Simulation summary

With r2SCAN+rVV10, we obtain for K3Ba2NpS6 in C2/m a K 3p orbital occupancy per atom of 6.0, a centroid of the occupied K 3p PDOS (E_VBM = 0) of -13.17 eV, a Ba 5p orbital occupancy per atom of 6.0, a centroid of the occupied Ba 5p PDOS (E_VBM = 0) of -11.98 eV, a Np 6d orbital occupancy per atom of 2.6 and a Np 5f orbital occupancy per atom of 3.9.
With r2SCAN, we obtain for Hg2TeO5 in Pna2_1 a ΔHf of -0.74 eV/atom.
Calculations on ScTiZnAl in I-4m2 with r2SCAN yield a Ti quadrupolar coupling magnitude of 10.9 MHz, a highest-frequency Ti NQR line of 2.34 MHz, a Vzz(Zn) of -2.74 ×10²¹ V/m², an asymmetry parameter η of the Zn EFG tensor of 0.07, a Zn quadrupolar coupling magnitude of 8.10 MHz and a highest-frequency Zn NQR line of 2.43 MHz.
Calculations on V6MoMn5 in Immm with r2SCAN yield an average QTAIM charge of V of 0.62 e, an average QTAIM charge of Mo of -0.83 e and an average QTAIM charge of Mn of -0.57 e.
Calculations on CrSO4·5H2O in P-1 with r2SCAN+U+rVV10 yield a C11 of 71.8 GPa, a C12 of 38.3 GPa, a C13 of 27.8 GPa, a C22 of 67.9 GPa, a C23 of 22.9 GPa and a C33 of 35.1 GPa.
With r2SCAN shifted to the HSE06 gap, we obtain for Cs2TiPo3O12 in R-3m a static refractive index n(0) of 2.27, an optical permittivity ε_opt of 5.16, a real part of the complex refractive index at 589 nm of 2.72, a long-wavelength birefringence of 0.183, a Δn at 589 nm of 0.230 and a direct-transition absorption onset at α = 1 × 10⁴ cm⁻¹ of 2.07 eV.
With r2SCAN, we obtain for MgTiPdIn in P4mm a magnetization M of 0.26 μ_B/atom.
With r2SCAN, we obtain for Sc5Rh4In in P4/mmm an average QTAIM charge of Sc of 1.54 e, an average QTAIM charge of Rh of -1.65 e and an average QTAIM charge of In of -1.08 e.
With r2SCAN, we obtain for Y3Pd12Bi in P4/mmm an ε″ (interband, 0.5 eV) of 44, an ε″ (interband, 0.75 eV) of 32, an ε″ (interband, 1 eV) of 27, an ε″ (interband, 1.25 eV) of 19, an ε″ (interband, 1.5 eV) of 19 and an ε″ (interband, 2 eV) of 20.
Calculations on Ca2La3Ru in Immm with r2SCAN yield a bulk resistivity times mean free path along the axis where the product is largest of 32.4 ×10⁻¹⁶ Ω m².
With r2SCAN, we obtain for Ta4NiRh in I422 a width of the photon-energy range with hyperbolic dispersion of 0.00 eV and a mean interband ε″ (800–2500 nm) of 54.
Calculations on the 121Sb Mössbauer spectrum of La2Pd2Sb in P4/mbm with r2SCAN yield a Sb Mössbauer shift δ (w.r.t. InSb) of 0.88 mm/s, a Sb quadrupole coupling constant of 9.50 mm/s, a Vzz(Sb) of -21.7 ×10²¹ V/m² and an asymmetry parameter η of the Sb EFG tensor of 0.00.